DFT results

transition-state theory on r2SCAN+rVV10 gives the reaction HfCl4 → HfCl3* + Cl* at a full inhibitor layer of (dimethylamino)trimethylsilane (bound by SiMe3(NMe2) → SiC3H9* + C2H6N*; 0.8 per nm²) on clean, unfunctionalized surface of amorphous HfO2 (1.19 nm² cell, gas at 10 Pa) (remark: not checked against measurements; from a constrained structure, not a true saddle; one patch of a glass that a learned potential made; with estimated vibrations) a log10 of the pre-exponential factor for the reaction from the adsorbed state in s⁻¹ at 250 °C of 12.9 and a log10 of the surface reaction rate constant relative to the adsorbed state, k in s⁻¹, T = 250 °C of 12.1.

GGA-PBEsol predicts that a titanium-on-copper substitution in θ-Al2Cu (remark: not checked against measurements) has a minimum principal component of the elastic dipole tensor (positive = expansive) of 7.1 eV, a middle principal value of the elastic dipole tensor P_ij (positive = expands the crystal) of 7.1 eV and a largest principal value of the elastic dipole tensor (positive for lattice expansion) of 7.3 eV.

r2SCAN+rVV10//rev-vdW-DF2 gives the conversion of surface-bound WO2Cl2 and SiH3 into surface-bound WO2Cl and SiH3Cl on W(110) (remark: the same calculation in rev-vdW-DF2 missed its lab check; a pose with a barely broken bond is lower) a barrier height from the separately adsorbed reactants of 1.21 eV.

ωB97X-D3(BJ) predicts that gaseous GeOCl (name: chlorooxogermanium) has a Hirshfeld charge of the germanium atom of 0.48 e, a Hirshfeld charge of the oxygen atom of -0.35 e, a Hirshfeld charge of the chlorine atom of -0.12 e, a Hirshfeld spin population ρ_spin(Ge) of 0.39, a Hirshfeld spin population ρ_spin(O) of 0.45 and a Hirshfeld spin population ρ_spin(Cl) of 0.17.

HISS gives interstitial O in amorphous In-Ga-Zn oxide (In:Ga:Zn = 3:2:1) (at a site where it rests at charge 0 as a peroxide ion, with O bonded to In at 2.11 Å, In at 2.34 Å, In at 2.56 Å, and O bonded to In at 2.17 Å, In at 2.26 Å, In at 2.31 Å, Fermi level at the conduction band minimum, against ½O2) (remark: a learned potential made the glass; not checked against measurements, and a related check on crystals missed; one site in one model; includes a lasting rearrangement of the glass) a formation energy of the defect in the -2 charge state of -1.76 eV.

r²SCAN predicts that W at the Σ11 (332)[1-10] symmetric tilt grain boundary in bcc Mo (1.07 solute atoms per nm²) (remark: this method missed its lab check; the solute's site lies off the boundary plane) has an impurity segregation energy at its preferred segregation site, relative to its preferred site in bulk molybdenum (negative if bound) of 0.01 eV.

r2SCAN ΔSCF gives an O atom (neighbours Zn at 1.98 Å (which has 5 O), Zn at 2.06 Å (4 O), In at 2.13 Å (5 O), In at 2.17 Å (6 O)) in amorphous In-Ga-Zn oxide (In:Ga:Zn = 5:1:3) (defect-free, quenched sample 1) (remark: not checked against measurements; a learned potential made the glass) an E_B(O 1s) − ⟨E_B(O 1s, defect-free film)⟩ of 0.41 eV.

BEEF-vdW on rev-vdW-DF2 geometries predicts that an ordered monolayer of the phosphonic acid C12H27O3P (R-PO(OH)2 → RPO3H* + H*, R = dodecyl, H* on a surface anion) on adsorbate-free α-Al2O3(0001) (3.41 molecules per nm², 2 per cell) (remark: not checked against measurements; protons moved, so the layer isn't quite the equation's product; includes a rearrangement of the surface) has a monolayer formation energy per molecule from the uncoated substrate and the vapor (negative values favorable) of -4.07 eV.

HSE06 ΔSCF predicts that an N atom (bonded to 3 Si at 1.71 to 1.73 Å; 1.7 Å from the defect's centre; 6.2 Å into the amorphous Si3N4 from the interface) at a Si dangling bond (backed by three N) (charge -1; 5.4 Å into the amorphous Si3N4 from the interface) in a stack of SiO2/Si3N4 (model 2) (remark: atoms' shifts narrowly missed their lab check; one small model of the interface; the defect has rebonded away from its first site; not converged with the cell's size) has a N 1s binding energy shift relative to the average inside the defect-free amorphous Si3N4 of -0.60 eV.

optB88-vdW//rev-vdW-DF2 predicts that the loss of one H atom from adsorbed NH3 to the Ir(111) surface, leaving NH2* and H* (remark: the same calculation in rev-vdW-DF2 missed its lab check) has an E_a from the adsorbed reactant of 1.33 eV and a transition-state energy relative to the gas-phase reactant of 0.05 eV.

HSE06 gives TaN(001)/a-HfO2/TaN(001) stack with an interstitial O (3.3 Å inside the electrode from interface 1, 8.0×10¹³ per cm²) (remark: one site in one model) a q_B(O), the net Bader charge of -1.31 e.

TASK on r2SCAN geometries gives germanium (space group Fd-3m) substitutionally doped with bismuth to 8.1×10²⁰ atoms/cm³ (1.85 atomic percent) (periodic array of neutral dopants, at the undoped r2SCAN lattice, no spin-orbit coupling, conduction band edge taken at L) (remark: not checked against measurements) a band velocity at the Fermi surface normalized to the undoped band's (corrected for the dopant array's band folding) of 0.97, a fraction of spectral weight remaining in the unfolded band at the Fermi surface (FS) of 85 %, a Bi contribution to the band at the Fermi level of 7.3 % and a host band weight on the substitution site before doping (at the Fermi surface) of 1.9 %.

HISS + transition-state theory with a kT/h prefactor predicts that dangling bond on a silicon atom with two Si and one O nearest neighbors, in the vicinity of the interface of the Si(001)/SiO2/HfO2 stack (0.5 Å into the Si from interface 4, the lower (001) face of Si against SiO2, total charge +1, reaction: Si-H + H on an anion → bare Si + H2) (remark: one path at one site in one model; the reactants have a lower arrangement; the same calculation in HSE06 missed its lab check) has a log10(k_forward [s⁻¹]), ZPE included, at 125 °C of 2.0 and a log10(k_forward [s⁻¹]), ZPE included, at 400 °C of 6.7.

B3LYP-D4/C-PCM gives the transition state in the aqueous cleavage of the Si-H bond of Si-H on the dimer of a nine-atom cage cut from Si(100) and capped with H (a cluster model of silicon) by HF (3 further explicit waters, etchant at 1 mol/L, direct path with no adduct; at this point: Si-F forms, Si-H breaks and 3 H transfers) a d(Si–H) for the bond to the leaving group of 1.810 Å, an imaginary frequency (absolute value) of 958 cm-1, a length of the forming Si–F bond of 1.692 Å and an angle of the bond being formed to the leaving-group bond of 82 °.

LAK on r2SCAN geometries gives an O atom (bonded to 2 In and 2 Zn; 3.24 Å from the defect) at an O vacancy (charge +2; the missing O was bonded to 2 In and 2 Zn; nearest metals Zn at 2.5 Å, Zn at 2.5 Å, In at 2.5 Å, In at 3.0 Å and Zn at 3.1 Å) in amorphous In-Ga-Zn oxide (In:Ga:Zn = 2:1:3) (remark: such values missed their lab check; a learned potential made the glass) a ¹⁷O quadrupole coupling constant (C_Q) of -2.19 MHz.

GGA-PBEsol gives a cell of 16 MgO formula units in the NaCl structure with 1 Be substituting for Mg ((001) film at -1% biaxial strain, space group Cm, pseudocubic axes a ≤ b) (remark: not checked against measurements; includes local shifts around the defects) an average a-axis polar displacement of magnesium atoms of 0.015 Å, an average b-axis polar displacement of magnesium atoms of 0.015 Å, an avg. Mg polar shift ∥ c of 0.019 Å and an ionic polarisation using formal charges of 10.4 μC cm⁻².

r²SCAN gives an O atom (bonded to 1 In and 2 Ga; 3.31 Å from the defect) at an O vacancy holding one H (charge -1; as H on metal; the missing O was bonded to 3 Ga; nearest metals Ga at 1.6 Å, In at 1.8 Å, Ga at 2.1 Å, Ga at 3.1 Å and Ga at 3.4 Å) in amorphous indium gallium oxide with an atomic In:Ga ratio of 1:5 (remark: such values missed their lab check; a learned potential made the glass; metals trap two of the electrons, and in HSE06 such forms are almost never as stable as charge +1) a ¹⁷O quadrupole coupling constant (C_Q) of 4.94 MHz and an EFG asymmetry parameter η of 0.80.

HSE06 ΔSCF on r2SCAN geometries gives an O atom (neighbours Ga at 1.87 Å (which has 4 O), In at 2.09 Å (5 O), In at 2.21 Å (5 O), In at 2.54 Å (4 O); 2.4 Å from the defect) at an O vacancy (charge 0; the missing O was bonded to 2 In and 1 Ga; nearest metals Ga at 1.9 Å, In at 1.9 Å, In at 2.4 Å, Zn at 3.3 Å and Zn at 3.4 Å) in underdense amorphous InGaZnO4 of density 4.75 g/cm³ (remark: not checked against measurements; a learned potential made the glass; the structure isn't a minimum in HSE06) an E_B(O 1s) − ⟨E_B(O 1s, defect-free film)⟩ of 0.59 eV.

GGA-PBEsol gives Si substituting for Ti at the (101) twin boundary in C54 TiSi2 (1.24 solute atoms per nm², with a the shortest axis and c the longest) (remark: not checked against measurements) a segregation energy from the same sort of site in bulk TiSi2 (negative if bound) at the most stable site of -0.48 eV.

r2SCAN+rVV10//rev-vdW-DF2 gives CCHCHCHC adsorbed on the Al/Ir-terminated IrAl(110) surface (remark: the same calculation in rev-vdW-DF2 missed its lab check) a formation energy referenced to gas-phase CH4 and H2 of 6.30 eV.

scalar-relativistic PBE0 predicts that an isolated Al⁰–Sb⁰ atom pair (lowest electronic state found, head-on collision, by centre-of-mass energy) (remark: not checked against measurements; the basis may hold a barely bound electron too tightly) has a closest-approach distance at 3000 eV of 0.3646 Å.

r2SCAN+rVV10 gives a molybdenum-on-germanium substitution in cristobalite-like GeSe2 [I-42d] (remark: this charge state isn't settled) a shortest Mo–Se separation, defect charge 0 of 2.42 Å, a Mo displacement from the ideal lattice site, charge state 0 of 0.01 Å, a shortest Mo–Se separation, defect charge -2 of 2.41 Å and a Mo displacement from the ideal lattice site, charge state -2 of 0.47 Å.

r²SCAN gives wurtzite Zn0.67Mg0.33O with 2.08% of the anions replaced by S (stress-free, one quasi-random Zn32Mg16O47S cell, single domain) (remark: not checked against measurements) a piezoelectric coefficient e33 of 1.39 C/m², a piezoelectric coefficient e31 of -0.62 C/m², a piezoelectric coefficient e15 of -0.45 C/m² and an e31,f of -1.36 C/m².

B2GP-PLYP-D3(BJ)//ωB97X-D3(BJ) predicts that the gas-phase dissociative ionization e⁻ + nPr → CH3CH2CH + H⁺ + 2 e⁻ (parent molecule: propyl radical) (remark: not checked against measurements; a ground state's spin is unsure) has a thermochemical threshold at 0 K of 18.13 eV.